First-principles data

With r2SCAN, we obtain for TiTa8W2 (space group No. 12) a volume of 17.5 Å³/atom.
Calculations on CaMgO2 (space group Pmmn) with r2SCAN yield an average QTAIM atomic volume of Ca of 10.9 Å³, an average QTAIM atomic volume of Mg of 4.9 Å³ and an average QTAIM atomic volume of O of 15.2 Å³.